Simulation summary

| crystal | case | method | remark | electron energy at the ionization cross section maximum [eV] |
|---|---|---|---|---|
| gaseous Si(vinyl)F | name: fluoro(vinyl)silicon | binary-encounter-Bethe (BEB) theory on G0W0 levels//ωB97X-D3(BJ) | not checked against measurements | 74 |
| gaseous As(NH2)3 | name: triaminoarsine | binary-encounter-Bethe (BEB) theory on G0W0 levels//ωB97X-D3(BJ) | not checked against measurements | 72 |
| gaseous CF2Cl2 | name: dichlorodifluoromethane | binary-encounter-Bethe (BEB) theory on G0W0 levels//ωB97X-D3(BJ) | not checked against measurements | 88 |
| gaseous SbMe2(NHtBu) | name: (tert-butylamido)dimethylantimony | binary-encounter-Bethe (BEB) theory on Hartree-Fock orbitals with an ωB97M-V threshold | not checked against measurements | 71 |
| gaseous MgPhCl | name: chloro(phenyl)magnesium | binary-encounter-Bethe (BEB) theory on Hartree-Fock orbitals with an ωB97M-V threshold | not checked against measurements | 69 |
| gaseous As(OEt) | name: ethoxoarsenic | binary-encounter-Bethe (BEB) theory on G0W0 levels//ωB97X-D3(BJ) | not checked against measurements | 71 |
| gaseous SiF2(OSiMe3) | name: difluoro(trimethylsiloxo)silicon | binary-encounter-Bethe (BEB) theory on G0W0 levels//ωB97X-D3(BJ) | not checked against measurements | 82 |
| gaseous SnMe(OH)2 | name: dihydroxo(methyl)tin | binary-encounter-Bethe (BEB) theory on G0W0 levels//ωB97X-D3(BJ) | not checked against measurements | 76 |
| gaseous Al(NEtMe)3 | name: tris(ethylmethylamido)aluminium | binary-encounter-Bethe (BEB) theory on G0W0 levels//ωB97X-D3(BJ) | not checked against measurements | 72 |
| gaseous GaMe(AsH3) | name: (arsine)(methyl)gallium | binary-encounter-Bethe (BEB) theory on G0W0 levels//ωB97X-D3(BJ) | not checked against measurements | 62 |
| gaseous AlS | name: aluminium monosulfide | binary-encounter-Bethe (BEB) theory on G0W0 levels//ωB97X-D3(BJ) | not checked against measurements | 50 |
| gaseous SiF(NH2) | name: amidofluorosilicon | binary-encounter-Bethe (BEB) theory on G0W0 levels//ωB97X-D3(BJ) | not checked against measurements | 79 |
| gaseous imidazole | - | binary-encounter-Bethe (BEB) theory on G0W0 levels//ωB97X-D3(BJ) | not checked against measurements | 77 |
| gaseous SiOF(OH) | name: fluoro(hydroxo)oxosilicon | binary-encounter-Bethe (BEB) theory on G0W0 levels//ωB97X-D3(BJ) | not checked against measurements | 96 |
| gaseous SiMe(OEt)2 | name: diethoxo(methyl)silicon | binary-encounter-Bethe (BEB) theory on G0W0 levels//ωB97X-D3(BJ) | not checked against measurements | 76 |
| gaseous SiMe2(NMe2)2 | name: bis(dimethylamino)dimethylsilane | binary-encounter-Bethe (BEB) theory on G0W0 levels//ωB97X-D3(BJ) | not checked against measurements | 72 |